Ge-I, N_Ge–O_i, at the measured lattice, charge 0, spin 1/2, about C1 symmetry, nucleus: Ge with 4 Ge at 2.45 Å, 4.03 Å from the atom with the most spin, the lower in isotropic coupling's size of 2 such by PBEsol on HSE06 geometries (remark: rough, as it's sensitive to the k-mesh; the isotropic part lacks core polarization) => ⁷³Ge Fermi contact hyperfine interaction -6.75 MHz, ⁷³Ge axial hyperfine parameter b (defined by A∥ = a + 2b) -1.88 MHz
rutile GeO2 in P42/mnm, tetragonal, F_O–N_O, charge +1, spin 1/2, about C2v symmetry, nucleus: Ge with 4 O at 1.81 to 1.89 Å, 1 N at 1.89 Å and 1 F at 2.07 Å, 1.89 Å from the atom with the most spin, mean of 2 alike by r2SCAN on HSE06 geometries (remark: the isotropic part lacks core polarization) => ⁷³Ge Fermi contact hyperfine interaction 21.8 MHz, ⁷³Ge axial hyperfine parameter b (defined by A∥ = a + 2b) 0.54 MHz